Calculated properties

PW6B95-D3(BJ)//ωB97X-D3(BJ) predicts that the reaction InF<sub>3</sub>(g) + SiH<sub>2</sub>Cl<sub>2</sub>(g) → In(SiHCl<sub>2</sub>)F<sub>2</sub>(g) + HF(g) (remark: not checked against measurements) has a Δ‡H at 298 K (singlet PES, referenced to separated reactants) of 82.7 kJ/mol.

DD-PBE0 on HSE06 geometries gives a pair made of a Si substitutional on Hf and a W substitutional on Hf in monoclinic HfO<sub>2</sub> (charge -2, spin 1, about C1 symmetry, nucleus: Si with 3 O at 1.67 to 1.70 Å, part of the defect, 3.66 Å from the atom with the most spin) (remark: may be spin-contaminated; the isotropic part lacks core polarization) a ²⁹Si isotropic hyperfine coupling constant of 806 MHz and a silicon-29 dipolar hyperfine coupling constant (A∥ − A<sub>iso</sub>)/2 of 30.0 MHz.

r²SCAN+rVV10 predicts that the band of the Si-O stretch of O bonded to C and Si (mixed with the O-C stretch of CH3 bonded to O; motion of the slab's own bonds; 8 modes per cell) on alpha-cristobalite SiO<sub>2</sub> (101) surface carrying 4.9 × 10¹⁴ OCH<sub>3</sub>/cm² (1.6 nm² cell) has an average length of the stretching bonds of 1.619 Å and a Cartesian interatomic force constant along the bond of 26.8 eV/Å².

ωB97X-D3(BJ) gives gaseous Mo(CH2CHCH2)3(N(CH3)2) a dipole moment of 0.82 D.

DFT (PBEsol) gives isolated Pd(ads) at step B (triangular microfacet) of Hf(0001) an energy change on moving from the terrace to the foot of the step of -0.348 eV.

RPBE-D3//r²SCAN+rVV10 predicts that BCl3 adsorbed on bare 4H-SiC(11-20) (coverage 0.93 per nm², intact) (remark: the same calculation in r2SCAN+rVV10 missed its lab check; at best metastable, as a reacted form is lower in r2SCAN+rVV10) has an adsorption energy (negative if bound) of -2.89 eV.

CCSD(T)//ωB97X-D3(BJ) gives the gas-phase dissociation Pt(CO)2(CNMe) → Pt(CO)(CNMe) + CO (CNMe: methyl isocyanide) (remark: not checked against measurements) a dissociation energy at 0 K of 0.67 eV.

transition-state theory with Eckart tunneling on PW6B95-D3(BJ)//ωB97X-D3(BJ) predicts that the gas-phase ligand exchange Rh(acac)(cod) + AlI3 → Rh(cod)I + Al(acac)I2 (acac: acetylacetonate, cod: 1,5-cyclooctadiene) (remark: not checked against measurements; a far lower saddle may exist; overstated, as the saddle lies below the reactants; another path may be far faster) has a log10(k<sub>∞</sub>/cm³ molecule⁻¹ s⁻¹) at 100 °C of -10.1, a log10(k<sub>∞</sub>/cm³ molecule⁻¹ s⁻¹) at 200 °C of -11.3, a log10(k<sub>∞</sub>/cm³ molecule⁻¹ s⁻¹) at 300 °C of -12.2 and a log10(k<sub>∞</sub>/cm³ molecule⁻¹ s⁻¹) at 400 °C of -12.8.

G0W0@ωB97X-D3(BJ)//ωB97X-D3(BJ) predicts that gaseous SiMe3(OEt) (name: ethoxytrimethylsilane) has a binding energy of occupied level 13, counted from the highest, with levels of like energy grouped of 17.2 eV.

HSE06 hybrid DFT gives carbon substituting for silicon with added fluorine close to the interface of SiO<sub>2</sub> with the (0001) and (000-1) faces of 4H-SiC (5.8 Å into the 4H-SiC from interface 1, the Si face, (0001), of 4H-SiC against SiO2) (remark: one site in one model; not checked against measurements) a ΔE<sub>b</sub> (positive if bound) with respect to F_i 7.3 Å deep in the 4H-SiC, E<sub>F</sub> at midgap(4H-SiC) of 0.09 eV and an E<sub>b</sub> (positive = bound) vs. F_i at 7.3 Å depth in 4H-SiC, E<sub>F</sub> = E<sub>CBM</sub> of 4H-SiC of -0.28 eV.

HSE06 ΔSCF on r²SCAN geometries gives the nearest metal to an H on metal at an O vacancy holding one H (charge -1; with two electrons trapped on metals) in amorphous In-Ga-Zn oxide (In:Ga:Zn = 2:1:1) (remark: not checked against measurements; a learned potential made the glass; without the cell's charged background, about 0.2 eV higher per unit of positive charge; most sites may ionize in a larger cell; some sites include a lasting rearrangement of the glass; most sites are probably less stable than at charge +1) an In 3d XPS binding-energy shift from the element's average in the defect-free film (mean over 10 In-occupied sites) of -0.15 eV, a lowest In 3d binding energy shift among 10 In sites with respect to the In average in the defect-free film of -0.61 eV, an In 3d core-level binding energy shift relative to the In average in the defect-free film (maximum over 10 sites where the atom is In) of 0.16 eV, a mean In 3d binding-energy shift of the 6 sites coordinated by 4 O and 1 H, referenced to the mean for In in the defect-free film of -0.04 eV, a mean In 3d binding-energy shift of the 4 sites coordinated by 5 O and 1 H, referenced to the mean for In in the defect-free film of -0.32 eV and a Zn 2p XPS binding-energy shift from the element's average in the defect-free film (mean over 13 Zn-occupied sites) of -0.01 eV.

DFT (PBEsol) gives Zn5 adsorbed on single-layer 1T-PtSe<sub>2</sub> (unreacted with the surface) (remark: the same calculation in r2SCAN+rVV10 missed its lab check; the flat form isn't level) an energy of the heaped or upright form relative to the flat-lying form of 0.17 eV.

binary-encounter-Bethe (BEB) theory on G0W0 levels//ωB97X-D3(BJ) predicts that gaseous WHEt5 (name: pentaethylhydridotungsten) (remark: not checked against measurements) has a total electron impact ionisation cross-section at 70 eV of 39.6 Å², a total electron impact ionisation cross-section at 100 eV of 37.9 Å², a total electron impact ionisation cross-section at 200 eV of 29.3 Å², a total electron impact ionisation cross-section at 500 eV of 16.9 Å² and a total electron impact ionisation cross-section at 1000 eV of 10.2 Å².

DD-PBE0 on HSE06 geometries gives a pair made of a Ge substitutional on Ga and a N substitutional on O in beta-Ga<sub>2</sub>O<sub>3</sub> [C2/m] (charge +1, spin 1/2, on the Ga site with 4 O at a mean 1.84 Å and the O site with 3 Ga at a mean 1.87 Å, about C1 symmetry, nucleus: Ge with 3 O at 1.76 to 1.77 Å and 1 N at 1.83 Å, part of the defect, 1.83 Å from the atom with the most spin) an e²qQ/h of ⁷³Ge of -21.3 MHz and a N↑ − N↓ in the atom's Voronoi cell of -0.001 electrons.

r²SCAN + T-matrix and Boltzmann transport predicts that a Sr substitutional on Si in zinc-blende GeSi [F-43m] (ordered model, neutral, Sr relaxed off the site, like an interstitial beside a vacancy, 1e20 defects/cm³) (remark: this method missed its lab check; rough, as its electronic state depends on the k-points; the real, disordered material conducts heat much less well; rough, as an atom is too loosely held to be harmonic; sensitive to a small gap between the defect's levels) has a mean defect scattering rate of 0.5 THz phonons of 0.13 ns⁻¹, a mean defect scattering rate of 1 THz phonons of 100 ns⁻¹, a mean defect scattering rate of 1.5 THz phonons of 110 ns⁻¹, a mean defect scattering rate of 2 THz phonons of 98 ns⁻¹, a mean defect scattering rate of 3 THz phonons of 140 ns⁻¹ and a mean defect scattering rate of 4 THz phonons of 120 ns⁻¹.

G0W0@r²SCAN + r²SCAN relaxation energies gives a Si substitutional on O in cuprite (Cu<sub>2</sub>O) (remark: spin-orbit coupling matters here, and is left out; a charge may not be stable; not converged with the cell's size; not checked against measurements) an E(0/-) - E<sub>VBM</sub> of 1.23 eV.

PBEsol ΔSCF on r²SCAN+rVV10 geometries gives a Zr atom (in ClZr; bonded to Cl, and to 3 O of the surface) of the adsorbed product of the step O-H* + (O)2ZrCl2* → (O)3ZrCl* + HCl (earlier: ZrCl4 binds at O-H and loses Cl as HCl, then the grafted group loses Cl as HCl to another O-H) on hydroxylated (0001) surface of α-Al<sub>2</sub>O<sub>3</sub> with a bridging OH density of 15.3 nm⁻² (coverage 0.73 per nm²) (remark: not checked against measurements; the product may have lower forms; less sure for a transition metal in a compound) a Zr 3d5/2 chemical shift referenced to the zirconium atom bonded to 4 Cl in the free ZrCl<sub>4</sub> molecule of -3.82 eV.

HSE06 hybrid DFT predicts that Pt on La's site in hexagonal La2O3 [P-3m1] (remark: a charge may not be stable; a further charge may be stable) has a q<sub>max</sub> (stable charge states) of 4 e.

HSE06 hybrid DFT predicts that K on Al's site in Al8SbAs7 [F-43m] (an ordered alloy, on the 16e site with 4 As neighbours at a mean 2.48 Å) has an E(-/2-) - E<sub>VBM</sub> of 1.18 eV and an E<sub>CBM</sub> - E(-/2-) of 0.48 eV.

HSE06-D3//r²SCAN+rVV10 predicts that AlMe2(OiPr) adsorbed on fluorinated rutile TiO2(110), with 5.2 terminal F and 5.2 bridging F per nm² (coverage 0.87 per nm², intact) (remark: not checked against measurements; depends on the slab's thickness; counts from the monomer, though the vapour can be largely dimers; the surface is metastable, as it has a lower form; at best metastable, as a reacted form is lower in r2SCAN+rVV10; a bond of the surface opens) has an adsorption energy (negative if bound) of -1.61 eV.

r²SCAN+rVV10 predicts that the band of the antisymmetric deformation of CH3 bonded to Si (mixed with the umbrella of CH3 bonded to N; 6 modes per cell) at the reacting site after the step SiMe3(NMe2) → SiMe3* + NMe2* on clean Ge(100)-p(2×2) with buckled dimers (1.3 nm² cell) (remark: not checked against measurements; the product may have lower forms) has an infrared band strength per cell for out-of-plane polarisation of 4.6 km/mol.

LDA on r²SCAN+rVV10 geometries gives a metal-ferroelectric-metal stack of (111)-oriented Pca2_1 Hf<sub>0.5</sub>Zr<sub>0.5</sub>O<sub>2</sub> and Ir(111) electrodes at zero bias (6 cation planes thick, ordered alloy, fcc Ir strained to fit the film, abrupt single-domain model, polarization counted from cubic fluorite, with 1/2 H added for each outermost cation at its top interface, polarized toward the top interface) (remark: not checked against measurements; includes any change in the interface's reconstruction) a ΔE relative to the stoichiometric interface, H<sub>2</sub> reference at 0 K, uncorrected of -0.54 eV per H added.

r2SCAN meta-GGA gives an additional B atom in a-Ta<sub>36</sub>Si<sub>14</sub>N<sub>50</sub> (in one cell, at the highest saddle of the easiest endless path, with nearby atoms N 1.87, Si 1.96, Ta 2.07, Ta 2.11, Ta 2.19 Å away) (remark: a learned potential made the glass) a B imaginary frequency, lowest of 3 modes, frozen-host approximation of 319 cm^-1, a B vibrational frequency (host atoms fixed, middle of three modes) of 773 cm^-1 and a frequency of the highest of three localized B vibrations with the host held fixed of 874 cm^-1.

r²SCAN ΔSCF on HSE06 geometries predicts that an In atom (bonded to 5 O at 2.07 to 2.33 Å; 2.9 Å from the defect's centre; 2.2 Å into the amorphous InGa3Zn2O8 from the interface) at a Ga vacancy with added 2 H (charge -1; 2.9 Å into the amorphous InGa3Zn2O8 from the interface) in a stack of HfO<sub>2</sub> on InGa<sub>3</sub>Zn<sub>2</sub>O<sub>8</sub> (both amorphous) (remark: atoms' shifts narrowly missed their lab check; one small model of the interface; includes a wider rearrangement of the stack) has a ΔBE(In 3d) vs. the interior mean of defect-free amorphous InGa<sub>3</sub>Zn<sub>2</sub>O<sub>8</sub> of -0.02 eV.